[LAK + Boltzmann transport] D513 Cu2Al3(11-20) with one adsorbed N atom per cell, in-plane cell area 142 Å² (remark: the same calculation in r2SCAN missed its lab check on pure metals; a wider cell would probably scatter more): non-specularity 1 − p of electron scattering (0 if specular) = 0.613, Δρ·d per surface, thick-film limit, averaged over current directions = 17.43 μΩ cm nm, dρ/d(1/t) per surface in the thick-film limit, J ∥ [0001] = 21.45 μΩ cm nm, dρ/d(1/t) per surface in the thick-film limit, J ∥ [11̄00] = 13.36 μΩ cm nm, per-defect diffuse scattering cross section = 41.1 Å², defect-induced increase in the resistivity-thickness product, scaled to a defect density of 1 nm⁻² = 11.69 μΩ cm nm
[transition-state theory on HSE06-D3(BJ)//r2SCAN+rVV10] methylated amorphous SiO2 (a model of SiOCH), with 2.8 Si-CH3 and 1.4 OH per nm², reaction O-[C3H9Si]* + Ru(EtCp)(NC4H4) → O-Ru(NC4H4)* + [C3H9Si]EtCp (Ru(EtCp)(NC4H4) = (ethylcyclopentadienyl)(pyrrolyl)ruthenium) at a full inhibitor layer of (dimethylamino)trimethylsilane (bound by SiMe3(NMe2) + H* → SiC3H9* + C2H7N; 0.7 per nm²), 1.45 nm² cell, gas at 10 Pa (remark: not checked against measurements; a higher saddle may lie on the way; from a constrained structure, not a true saddle; one patch of a glass that a learned potential made; the slab may have a lower form; with estimated vibrations): lg(k/s⁻¹) for the reaction starting from the adsorbed state, 250 °C = -34.4
[DFT-HSE06] alpha-Al2O3 (R-3c), interstitial Fe, charge +3, spin 1/2, about Ci symmetry, nucleus: Al with 6 O at 1.80 to 1.97 Å and 1 Fe at 2.27 Å, 2.27 Å from the atom with the most spin, mean of 2 alike (remark: the isotropic part lacks core polarization): principal ²⁷Al hyperfine coupling of smallest magnitude = -0.25 MHz, intermediate-magnitude principal component of A(²⁷Al) = -4.44 MHz, ²⁷Al principal hyperfine constant Aii (largest in magnitude) = -4.53 MHz
[scalar-relativistic Hartree-Fock] isolated neutral Al–Au atom pair, lowest state found, impact parameter b = 0, vs. Ecm (remark: not checked against measurements): minimum interatomic separation R_min in a collision at 1 eV = 1.863 Å, minimum interatomic separation R_min in a collision at 3 eV = 1.760 Å, minimum interatomic separation R_min in a collision at 10 eV = 1.552 Å, minimum interatomic separation R_min in a collision at 30 eV = 1.317 Å, minimum interatomic separation R_min in a collision at 100 eV = 1.049 Å, minimum interatomic separation R_min in a collision at 300 eV = 0.806 Å
[rev-vdW-DF2//r2SCAN+rVV10] Ir(111), with a quarter layer of O in fcc hollows (2×2), etch step HF(g) → F (on 1 Ir) + H (on 1 O) (HF splitting its H-F bond, starting over Ir and O), 1.02 nm² slab cell (remark: not checked against measurements): E_ads before reaction (negative = bound) = -0.26 eV, reaction energy referenced to the separated reactants = -0.39 eV
[a mean-field microkinetic model on rev-vdW-DF2 (worse than guessing on published processes)] thermal atomic layer deposition of ruthenium from (p-cymene)(1,3-cyclohexadiene)ruthenium and H₂ on the Ru(101̄5) surface, doses: 10 Pa for 2 s then 100 Pa for 10 s, with 5 s purges, chd: 1,3-cyclohexadiene, cymene: p-cymene (remark: this model missed its lab check; every site acts as a step edge in the model; the precursor already loosens a ligand as it lands; the model has no sink for the precursor's carbon, so any that stays limits growth; no growth of Ru, with solid C favoured; that may be false, as this functional puts deposition too far uphill; not yet steady): net growth per cycle (GPC) of Ru at 100 °C = 0.00 atoms/nm²
[HSE06+rVV10 on r2SCAN+rVV10 geometries] one Mg atom on free-standing monolayer 1T-TiS2 with two S vacancies, one in each face and as close as they can be (remark: not checked against measurements; the empty opening is metastable; assumes that the spin changes freely): Eb for penetration through the sheet, from the landing site = 1.24 eV
[DFT-HSE06] a C dangling bond (backed by three Si) near the interface of SiO2 on the polar faces of 4H-SiC, 0.8 Å into the 4H-SiC from interface 2, the C face, (000-1), of 4H-SiC against SiO2, total charge 0, reaction: C-H + HCl → C-Cl + H2 (remark: one path at one site in one model; not checked against measurements): ΔE‡ (forward) = 6.47 eV, activation energy of the reverse reaction = 3.97 eV, energy of the final state relative to the initial state = 2.50 eV
[rev-vdW-DF2 + harmonic transition-state theory] O out-diffusion at the W(110) surface, 1.8 O atoms/nm², from its most stable site 2.15 to 4.3 Å deep to that on the surface: common logarithm of the first-order rate constant (s⁻¹) at 200 °C = 7.0, common logarithm of the first-order rate constant (s⁻¹) at 300 °C = 8.1, common logarithm of the first-order rate constant (s⁻¹) at 400 °C = 8.8
[PBEsol + Boltzmann transport with a constant mean free path] Ni₂TiMg₃ (#227), DFT-r2SCAN optimised crystal structure (remark: the same calculation in r2SCAN missed its lab check): apparent carrier concentration from the magnitude of the mean Hall coefficient at 295 K = 2.44 ×10²² cm⁻³, μ_Hall/ℓ (T = 295 K, MFP ℓ in nm) = 1.12 cm² V⁻¹ s⁻¹
[r2SCAN-D4//ωB97X-D3(BJ)] removal of one fluorine atom from an isolated GaF₂(NH₂) molecule to leave GaF(NH₂) (remark: not checked against measurements): 0 K bond dissociation energy = 5.31 eV
[r2SCAN+rVV10//rev-vdW-DF2] NiSi(010) surface step SiI₂CH₂CHCH₂(ad) → SiICH₂CHCH₂(ad) + I(ad) (Ni/Si-terminated, cell edges b < a < c) (remark: not checked against measurements): ΔE of reaction with adsorbates at infinite separation = -0.32 eV
[r2SCAN-D4//PBE0-D3(BJ)] gas-phase reaction V(NMe2)4 + HF → VF(NMe2)3 + HNMe2 (remark: not checked against measurements): reaction enthalpy at 298 K = -81.9 kJ mol⁻¹
[B3LYP-D4/C-PCM with no outer waters] [Ce(C₅H₇O₂)(OH)(H₂O)₅]⁺ in aqueous solution, dodecahedral, doublet, ligand bound by 2 carbonyl O; ligand, in any protonation state: acetylacetonate: O–H distance for the bond involving the most positive hydrogen atom = 0.970 Å, zero-point energy = 627.1 kJ mol⁻¹, number of atoms directly bonded to the cerium atom = 8
[rev-vdW-DF2] CH₃NH₂* → CH₂NH₂* + H* on the N-terminated ε-TaN(101̄1) surface: C-H bond length in the transition state (breaking bond) = 1.48 Å, ν‡ (magnitude of the imaginary frequency, fixed slab) = 1099 1/cm, net charge on the adsorbate at the saddle point (Bader partitioning) = -0.24 e, E_ZPE(TS) − E_ZPE(IS) = -0.16 eV
[harmonic transition-state theory on optB88-vdW//rev-vdW-DF2] CH₃C(CH₃)NH* dissociation to CH₃C(CH₃)N* + H* at the (111) surface of molybdenum (remark: the same calculation in rev-vdW-DF2 missed its lab check on barriers): log10 k_fwd (s⁻¹) at 200 °C = 3.9, log10 k_fwd (s⁻¹) at 300 °C = 5.6, log10 k_fwd (s⁻¹) at 400 °C = 6.8, 300 °C reverse rate constant per site at unit coverages, log10(k/s⁻¹) = 0.5, log10 of the reactive uptake coefficient per gas-surface collision at T = 300 °C = 0.0
[PBE0-D3(BJ)] gaseous Zn(CF3)2: distance from the central Zn to the ligand C atom = 1.975 Å, intrinsic atomic orbital charge on the central Zn = 1.15 e, central-atom Zn charge from Bader charge analysis = 0.94 e
[ωB97M-V/SMD//B3LYP-D4] the aqueous oxidation of the Si-H bond of Si(GeH3)F2-H (a cluster model of SiGe) by HO2⁻, 3 further explicit waters, etchant at 1 mol/L, multistep oxidation (remark: this method missed its lab check): ΔEel(separated reactants → reactant complex) = -27.4 kJ mol⁻¹, ΔE_elec of the intermediate (adduct) vs. separated reactants = -113.3 kJ mol⁻¹, electronic energy of the product complex relative to the isolated reactants = -573.5 kJ mol⁻¹
[DFT-HSE06] beta-Si₃N₄ (#176), phosphorus substitutional on silicon, total magnetic moment 1 μB for q = 0 and 0 μB for q = -1, metastable configuration at q = 0 (remark: one charge is never the lowest (negative U); it has rearranged away from the named sites; one vibration describes it poorly; such values missed their lab check): electron–phonon coupling strength (Huang–Rhys factor) in charge state 0, from the geometry of charge state -1 = 33, energy of the effective phonon mode at charge 0, 1D configuration coordinate for the 0/-1 transition = 67 meV, electron–phonon coupling strength (Huang–Rhys factor) in charge state -1, from the geometry of charge state 0 = 53, energy of the effective phonon mode at charge -1, 1D configuration coordinate for the 0/-1 transition = 45 meV
[PBE0-D3(BJ)//ωB97X-D3(BJ)] the gas-phase dissociative ionization e⁻ + Se(OMe) → Se + OCH3⁺ (rearranged) + 2 e⁻ (remark: not checked against measurements): reaction threshold energy from thermochemistry at 0 K = 9.68 eV
[DFT-r2SCAN] additional H atom in a-Ti₆₀Ni₄₀, single cell, lowest-energy site, Ti neighbors at 1.89, 1.90, 1.90 and 1.94 Å (remark: a learned potential made the glass): H vibrational frequency (frozen host, lowest of three modes) = 1037 1/cm, H vibrational frequency (host atoms fixed, middle of three modes) = 1206 1/cm, ν_max of the three H modes (host fixed) = 1292 1/cm
[r2SCAN on r2SCAN+rVV10 geometries] Si(100)-(2×1):F with F–Si–Si–F dimers, N atom (bonded to 2 H and N, and to Si of the surface) of intact adsorbed N2H4, areal coverage of 0.85 per square nanometer: ground-state QTAIM charge of N = -0.91 e, Bader charge on N in the core-hole state, including the charge of the hole = -1.03 e, increase in the adsorbate's Bader electron population with the core hole (an overestimate of the charge transfer) = 0.24
[r2SCAN+rVV10] S substituting for Co at the coincidence interface of Si-terminated CoSi2(111) with two sheets of graphene, most stable site, one solute atom per 1.10 nm², matched at 3:7 surface cells, rotated by 10.9°, graphene strained by 0.1% and 0.1% (remark: an idealized interface, with no sites tried inside the graphene): distance from the S solute to the nearest Si atom = 2.30 Å, distance from the S solute to the nearest C atom = 2.93 Å, Bader charge on the S solute atom = -1.29 e, volume of the Voronoi polyhedron around the S solute = 18.5 Å³
[harmonic transition-state theory on RPBE//rev-vdW-DF2] the reaction CuCl* + BH2* → Cu* + BH2Cl* on Cu(111) (remark: the saddle is only one stage's, and another may be higher; DFT didn't follow the whole path): common logarithm of the rate constant of the forward reaction in s⁻¹ per site, at 200 °C and unit coverages = 10.8, common logarithm of the rate constant of the forward reaction in s⁻¹ per site, at 300 °C and unit coverages = 11.1, common logarithm of the rate constant of the forward reaction in s⁻¹ per site, at 400 °C and unit coverages = 11.3, 300 °C reverse rate constant per site at unit coverages, log10(k/s⁻¹) = 11.6